According to transition-state theory on rev-vdW-DF2//r2SCAN+rVV10, the etch step (*Ge)(*Si)GeF2 + HF(g) + H2O(g) → (*Ge)GeF3 + *SiH + H2O(g) (HF breaking the Ge-Si back bond, with H2O as the proton's relay; once the site has reacted with 1 HF) on H/Si0.5Ge0.5(100)-(2×1) at a coverage of one H on each dimer atom (at the Ge that starts bonded to F at 1.75, F at 1.77, Si at 2.39 and Ge at 2.43 Å, whose 2.39 Å bond breaks, 1.22 nm² cell) (remark: r2SCAN+rVV10 missed its lab check on barriers; a lower path may exist; one random arrangement of the alloy) has a log10 of the rate constant of crossing the barrier in s⁻¹ (from the adsorbed state, 25 °C) of -17.1, a log10 of the rate constant of crossing the barrier in s⁻¹ (from the adsorbed state, 250 °C) of -5.0 and a log10 of the rate constant of crossing the barrier in s⁻¹ (from the adsorbed state, 600 °C) of 1.5. According to rev-vdW-DF2, the reaction Al(N(CH3)2)3* → Al(N(CH3)2)2* + N(CH3)2* on Al/Ni-terminated NiAl(110) precovered with 3.7 PF3 per nm² (1.64 nm² cell) (remark: this method missed its lab check on clean surfaces' barriers; the layer rearranges into a higher form than its reference, and a lower one may exist) has an activation barrier from the adsorbed reactant of 0.89 eV. According to detailed balance with unit sticking on r2SCAN+rVV10//rev-vdW-DF2, CH3F* on Si-terminated ZrSi2(021) (c < a < b) (remark: the same calculation in rev-vdW-DF2 missed its lab check on binding energies) has a log10 of the desorption rate constant in s⁻¹ (200 °C) of 11.6, a log10 of the desorption rate constant in s⁻¹ (300 °C) of 12.0 and a log10 of the desorption rate constant in s⁻¹ (400 °C) of 12.4. According to HSE06 ΔSCF on r2SCAN geometries, a defect pair of an Al substitutional on Ga and a Ge substitutional on Ga in wurtzite GaN (P6_3mc) (charge +1, atom: Ge with 4 N at 1.88 to 1.89 Å, part of the defect) (remark: such values missed their lab check) has a core-level Ge 2p binding-energy shift (relative to Ge on Ga's site at charge +1) of 0.00 eV. At the HSE06 on r2SCAN geometries level, an O atom (neighbours Ga at 1.83 Å (which has 3 O), In at 2.16 Å (5 O), In at 2.20 Å (6 O); 4.43 Å from the defect) at an O vacancy holding one H (charge 0; as H on metal; the missing O was bonded to 3 In; nearest metals In at 1.9 Å, In at 2.3 Å, In at 2.8 Å, In at 3.1 Å and Ga at 3.1 Å) in amorphous In-Ga-Zn oxide (In:Ga:Zn = 4:1:1) (remark: a learned potential made the glass; the structure isn't a minimum in HSE06; this form is never the stable one in HSE06) shows a net s spin on the atom (in its PAW sphere) of 0.006 electrons and a net p spin on the atom (in its PAW sphere) of 0.073 electrons. At the PBE0-D3(BJ)/SMD//B3LYP-D4 level, the aqueous cleavage of the Si-N bond of Si(SiH3)2(NH2)-NHSiH3 (a cluster model of silicon-rich nitride) by water (3 further explicit waters, in pure water, associative path) (remark: this method missed its lab check; the change with temperature is unreliable; ωB97M-V's Si-N barriers are far below those from measured etch rates) shows a log10 of the Eyring rate per bond in s⁻¹ (80 °C, in pure water) of 1.0 and a log10 of the Eyring rate per bond in s⁻¹ (160 °C, in pure water) of 1.5. According to r2SCAN-D4//ωB97X-D3(BJ), the VCl2(NiPr2) + Cl⁻ channel of DEA to gaseous VCl3(NiPr2) (remark: not checked against measurements) has a thermochemical threshold energy at 0 K of 0.12 eV. According to r2SCAN on HSE06 geometries, an Ag interstitial defect in β-Si3N4 (charge 0, spin 1/2, about C3h symmetry, nucleus: Ag with 9 N at 2.53 to 2.86 Å and 3 Si at 2.71 Å, part of the defect and with the most spin) (remark: transition-metal guests' couplings missed their lab check; the orbital term is left out, and may be large) has an axial ¹⁰⁷Ag hyperfine coupling b (A∥ = a + 2b) of -1.84 MHz. At the r2SCAN level, (V_O + 2F) near the interface of 4H-SiC(11-20) with overlying SiO2 (0.6 Å into the amorphous SiO2 from interface 1) (remark: one site in one model; not checked against measurements) shows a binding energy (positive if bound) relative to 2 free F atoms (charge 0 before and after) of 9.45 eV, a binding energy (positive if bound) relative to 2 free F atoms (Fermi level at the VBM of 4H-SiC) of 9.45 eV, a binding energy (positive if bound) relative to 2 free F atoms (Fermi level at mid-gap of 4H-SiC) of 9.45 eV and a binding energy (positive if bound) relative to 2 free F atoms (Fermi level at the CBM of 4H-SiC) of 9.45 eV. At the r2SCAN with semicore states level, an O atom (bonded to 1 In, 1 Ga and 2 Zn at 1.91 to 2.17 Å) in a-InGaZnO (In:Ga:Zn = 2:1:3) (defect-free, quenched sample 3) (remark: such values missed their lab check; a learned potential made the glass; the sign means little, as η is near 1) shows a quadrupole coupling C_Q of ¹⁷O of -2.54 MHz. At the HSE06 level, F occupying the oxygen site in amorphous 3:1:1 In-Ga-Zn oxide (at an O site originally bonded to Ga at 1.87 Å, In at 2.18 Å, In at 2.25 Å, In at 2.30 Å, Fermi level at the conduction band minimum, against ½F2 and ½O2) (remark: a learned potential made the glass; not checked against measurements; one site in one model) shows a formation energy (charge +1) of -0.80 eV. According to rev-vdW-DF2, AlCl3 adsorbed on Al/Rh-terminated RhAl(110) precovered with 3.0 CH2CHCH2 per nm² (1.01 nm² cell) has a shortest bond from adsorbate Al to surface Rh of 2.47 Å, a shortest bond from adsorbate Al to surface Al of 3.15 Å, a shortest bond from adsorbate Cl to surface Rh of 2.62 Å and a longest Al-Cl bond length within the adsorbate of 2.28 Å. At the optB88-vdW on rev-vdW-DF2 geometries level, an ordered monolayer of the phosphonic acid C10H6F17O3P (R-PO(OH)2 → RPO3H* + ½ H2, R = 1H,1H,2H,2H-perfluorodecyl) on clean rhenium (0001) surface (3.81 molecules per nm², 1 per cell) (remark: this kind of calculation missed its lab check; such changes were mostly too negative; noisy by about 0.05 eV) shows a change in work function on coating of -0.43 eV. According to r2SCAN, interstitial H in amorphous In-Sc-O with an In/Sc atomic ratio of 5/1 (charge -1, with H bonded to In at 1.88 Å, In at 1.97 Å, and 2.56 Å from the nearest O) (remark: a learned potential made the glass; this method's wavenumbers just missed their lab check) has a highest harmonic wavenumber of H of 1513 cm-1 and a Bader charge of H of -0.47 e. At the r2SCAN with semicore states level, an O atom (bonded to 2 In and 2 Zn at 1.95 to 2.15 Å) in a-In-Zn-O (cation ratio In:Zn = 2:1) (defect-free, quenched sample 7) (remark: such values missed their lab check; a learned potential made the glass) shows a quadrupole coupling C_Q of ¹⁷O of 1.72 MHz. At the r2SCAN on HSE06 geometries level, a defect pair of a Hf substitutional on In and a Zn substitutional on In in bixbyite In2O3 (Ia-3) (charge +1, spin 1/2, on the In site with 6 O at a mean 2.19 Å and the In site with 6 O at a mean 2.19 Å, about C1 symmetry, nucleus: In with 6 O at 2.12 to 2.26 Å, 2.26 Å from the atom with the most spin) (remark: a lower, rearranged state exists) shows a quadrupole coupling eQVzz/h of ¹¹⁵In of 151 MHz and a net spin on the atom (in its Voronoi cell) of -0.003 electrons.